DFT results

DFT (PBE) gives a neutral vacancy on the N sublattice (site 5 of 7) in Hf5ZrTiN7 (Cm) (periodic cell with 42 atoms) a near-Fermi-level density of states (DOS, window half-width ≈ 0.4 eV) of 0.345 states/eV per atom.

HSE06 hybrid DFT gives 3C-SiC (F-43m) a calculated energy band gap of 2.5 eV. In the lab, SiC (F-43m) shows a band gap of 2.2 eV (3C, bulk).

MACE-MPA-0 (machine-learned potential) gives palladium sulfide (P42/mmc) a Hill shear modulus of 22.31 GPa, a Hill Young's modulus EH of 62.27 GPa, a second-order elastic constant C11 of 134.6 GPa, a second-order elastic constant C12 of 48.43 GPa, a second-order elastic constant C13 of 94.40 GPa and a second-order elastic constant C33 of 226.4 GPa.

DFT (PBE) predicts that YCoGa5 (P4/mmm) has a unit-cell edge length a of 4.225 Å and a c-axis lattice parameter of 6.839 Å. Experiment gives YCoGa5 (P4/mmm) a = 4.218, c = 6.805 Å (HoCoGa5 type).

SevenNet-l3i5 (machine-learned potential) gives Pt2Mo-type MoNi2 a formation enthalpy of -0.1 eV atom⁻¹.

DFT (PBE) predicts that neutral antisite Se on the Te sublattice in PtSeTe (P3m1) (27 atoms per supercell, pure elements as reference) (remark: doubtful: it includes the strain energy of another functional's geometry) has an E_f of -0.2 eV.

PET-MAD-S 1.6 (machine-learned potential) predicts that calcium magnesium nitride (P-3m1) has a mean atomic volume of 13 Å3/atom.

r2SCAN meta-GGA predicts that the (010) surface of PtPdMg2 (C2/m) (7.5 Å film) (remark: doubtful: it includes the strain energy of another functional's geometry) has a specific surface energy of 1.2 J m-2.

DFT (PBE) gives the (11-20) surface of In2CO (P3m1) (7.4 Å film) a specific surface energy of 0.9 J m-2.

DFT-LDA gives a neutral vacancy on the Al sublattice in ZnAl (R-3m) (supercell of 50 atoms, under zinc-rich conditions) an E_f of 0.8 eV.

PBE+D3(BJ) gives the (110) face of γ-magnesium silver antimonide (film 6.9 angstroms in thickness) (remark: doubtful: it includes the strain energy of another functional's geometry) a specific surface energy of 1.0 J m-2.

revPBE+D3(BJ) gives the (11-20) surface of Ga3AlN4 (P3m1) (8.0 Å film) an IP of 5.6 eV.